Q: What does r2SCAN meta-GGA give for chlorine solute at the Σ11[11̄0](332) symmetrical tilt grain boundary in face-centered cubic copper (substituting on the most compressed Cu site, one solute atom per 1.20 nm²) (remark: this method missed its lab check)?
A: The segregation energy relative to a substitutional site in bulk Cu (negative = favorable segregation) is -0.03 eV.